Compound	Space group	Case	Method	Result	expt.
monoclinic CoFeVO₅	C2/c	-	r2SCAN+U	calculated density 4.21 g/cm³; formation energy with respect to competing phases 35 meV per atom	-
triclinic RbHgF₂	P-1	-	HSEsol	magnetic moment per atom 0.00 μB per atom	-
triclinic BaRhI₆	P-1	NM calculation	r2SCAN	ΔH_f -0.92 eV per atom	-
ScZrO3	R32	(11-23) surface	r2SCAN	surface energy 1.35 J/m²	-
monoclinic SrTi₃O₄	C2/m	-	r2SCAN+U	V/N 13.3 Å³/atom	-
orthorhombic Co₂B (dicobalt boride)	Cmcm	-	r2SCAN	bulk elastic modulus 242 GPa	-
rhombohedral Ba₂MoN₂	R-3	-	r2SCAN+rVV10	V/N 29.6 Å³/atom	-
Be2GeON2	C2	-	r2SCAN	ΔH_f -1.45 eV per atom	-
orthorhombic CrSi₃	Fddd	-	r2SCAN	ΔH_f -0.10 eV per atom	-
CuMgAlTe3	P21/c	-	r2SCAN+rVV10	ΔH_f -0.53 eV per atom	-
monoclinic Ag₂CuPO₄	C2/c	-	r2SCAN+rVV10	calculated density 6.04 g/cm³; formation energy with respect to competing phases 43 meV per atom; E_coh 4.48 eV per atom; density of states at the Fermi level 0.15 per eV per atom	-
monoclinic WSb₂Se₅	C2	-	r2SCAN+rVV10	V/N 25.8 Å³/atom	-
orthorhombic NiPtGeO₅	Pnnm	-	r2SCAN+U	site magnetic moment (max.) 1.67 Bohr magnetons; μ_0M_s 0.00 T; min(E_non-FM) − E_FM -8 meV per magnetic atom	-
orthorhombic Li₂Lu₃Si₃	Cmcm	-	r2SCAN	bulk elastic modulus 69 GPa	-
orthorhombic VSi₂ (vanadium disilicide)	Cmcm	-	r2SCAN	ΔH_f -0.28 eV per atom	VSi2 (hexagonal, P6222): formation enthalpy -122.2 kJ/mol (298 K)
monoclinic Ti₂Se₅	P2₁/m	-	r2SCAN+rVV10	calculated E_gap 0.00 eV	-